DFT-PBEsol gives Sc substituting for Sn in CaSnO3 (space group R-3) (1 in 8) a total spin magnetic moment of the cell of 1 μB and a largest atomic spin magnetic moment of 0.132 μB.

rVV10 gives a neutral vanadium vacancy defect in VTe$_{2}$H (space group R3m, no. 160) (simulation box of 28 atoms) (remark: doubtful) a total spin magnetic moment of the cell of 0.292 μB and a largest atomic spin magnetic moment of 0.026 μB.

DFT (r2SCAN) gives a neutral oxygen interstitial in MnPt$_{7}$ (space group I4/mmm, no. 139) (simulation box of 32 atoms) (remark: doubtful) a total spin magnetic moment of the cell of 0.415 μB.

DFT (r2SCAN) predicts that Bi substituting for Pt in Rb2PtTe2 (space group C2/m) (1 in 7) has a total spin magnetic moment of the cell of 1 μB and a largest atomic spin magnetic moment of 0.324 μB.

r2SCAN+D3(BJ)-ATM predicts that a neutral In vacancy (site 1 of 2) in In2Ga5AlP8 (space group P3m1) (48-atom cell) (remark: doubtful) has a total spin magnetic moment of the cell of 0.374 μB and a largest atomic spin magnetic moment of 0.048 μB.

TASK gives Cl substituting for O (3-fold site) in BaMnS2O8 (space group R-3) (1 in 32) a total spin magnetic moment of the cell of 19 μB and a largest atomic spin magnetic moment of 4.696 μB.

hybrid DFT (HSE06) gives titanium incorporated on the vanadium sublattice in lutetium vanadate (LuVO$_{4}$) (space group Cmcm, no. 63) (substituted fraction x = 1/6) a total spin magnetic moment of the cell of 1 μB.

rVV10 predicts that a neutral Hg vacancy (site 2 of 2) in Hg3ZrSe2Cl6 (space group P21/c) (24-atom cell) has a total spin magnetic moment of the cell of 2 μB and a largest atomic spin magnetic moment of 0.540 μB.

DFT (r2SCAN) gives iron incorporated on the gallium sublattice (site 8 of 8) in ordered GaAs$_{0.75}$Sb$_{0.25}$ (space group P1, no. 1) (substituted fraction x = 1/16) (remark: doubtful: the moment doesn't fit the electron count, so bands are partly filled on this k-mesh) a total spin magnetic moment of the cell of 3.867 μB and a largest atomic spin magnetic moment of 3.416 μB.

DFT-PBEsol gives Ir substituting for Nb in C15 NbCo2 (space group Fd-3m) (1 in 8) (remark: doubtful) a total spin magnetic moment of the cell of 4.032 μB and a largest atomic spin magnetic moment of 0.289 μB.

N12 predicts that chromium incorporated on the tantalum sublattice in baddeleyite-type TaNO (substituted fraction x = 1/8) has a total spin magnetic moment of the cell of 1 μB and a largest atomic spin magnetic moment of 1.133 μB.

MS2 gives palladium incorporated on the tantalum sublattice in M-yttrium orthotantalate (space group C2/c, no. 15) (substituted fraction x = 1/4) a total spin magnetic moment of the cell of 1 μB and a largest atomic spin magnetic moment of 0.277 μB.

DFT (r2SCAN) gives a neutral tin vacancy defect (site 1 of 2) in ordered Sn$_{0.75}$Ge$_{0.25}$O$_{2}$ (space group C222, no. 21) (simulation box of 36 atoms) a total spin magnetic moment of the cell of 4 μB and a largest atomic spin magnetic moment of 0.746 μB.

DFT (r2SCAN) predicts that Bi substituting for Te (next to 1 La, 3 Na and 2 Sb) in Na2LaSbTe4 (space group P2/m) (1 in 16) has a total spin magnetic moment of the cell of 0.999 μB and a largest atomic spin magnetic moment of 0.338 μB.

TM gives a neutral thallium vacancy defect (4-fold site) in Tl$_{2}$CuAsO$_{4}$ (space group P2$_{1}$, no. 4) (simulation box of 32 atoms) a total spin magnetic moment of the cell of 1 μB and a largest atomic spin magnetic moment of 0.210 μB.

r2SCAN+rVV10 predicts that indium incorporated on the mercury sublattice (site 2 of 2) in MgHgZnS$_{3}$ (space group P3m1, no. 156) (substituted fraction x = 1/8) (remark: doubtful) has a total spin magnetic moment of the cell of 0.000 μB and a largest atomic spin magnetic moment of 0.000 μB.

DFT (r2SCAN) predicts that a neutral nickel vacancy defect (8-fold site) in LaNi$_{4}$Au (space group P-6m2, no. 187) (simulation box of 36 atoms) (remark: doubtful) has a total spin magnetic moment of the cell of 7.444 μB.

r2SCAN+D3(BJ)-ATM gives a neutral Al vacancy in BaSrAl4O8 (space group P-31m) (42-atom cell) a total spin magnetic moment of the cell of 3 μB and a largest atomic spin magnetic moment of 0.706 μB.

DFT-PBEsol predicts that F substituting for S (next to 4 Zn) in CdZn4S2Se3 (space group Imm2) (1 in 6) (remark: doubtful: the moment doesn't fit the electron count, so bands are partly filled on this k-mesh) has a total spin magnetic moment of the cell of 0.875 μB and a largest atomic spin magnetic moment of 0.083 μB.

OFR2 predicts that a neutral aluminum vacancy defect in Ga$_{5}$AlN$_{6}$ (space group Pmm2, no. 25) (simulation box of 48 atoms) has a total spin magnetic moment of the cell of 3 μB and a largest atomic spin magnetic moment of 0.482 μB.

PBEsol+D3(BJ) gives arsenic incorporated on the sulfur sublattice in Li$_{6}$S$_{2}$Se (space group C2/m, no. 12) (substituted fraction x = 1/8) a total spin magnetic moment of the cell of 1 μB and a largest atomic spin magnetic moment of 0.240 μB.

WC gives aluminum incorporated on the zinc sublattice in ZnTiSiO$_{5}$ (space group Cc, no. 9) (substituted fraction x = 1/4) a total spin magnetic moment of the cell of 1 μB and a largest atomic spin magnetic moment of 0.675 μB.

DFT (r2SCAN) gives nitrogen incorporated on the sulfur sublattice in MgCu$_{2}$SiS$_{2}$Se$_{2}$ (space group C2, no. 5) (substituted fraction x = 1/8) (remark: doubtful) a total spin magnetic moment of the cell of 0.078 μB and a largest atomic spin magnetic moment of 0.021 μB.

DFT-PBEsol predicts that a neutral zinc vacancy defect in LaZnF$_{5}$ (space group C2/c, no. 15) (simulation box of 28 atoms) has a total spin magnetic moment of the cell of 2 μB and a largest atomic spin magnetic moment of 0.200 μB.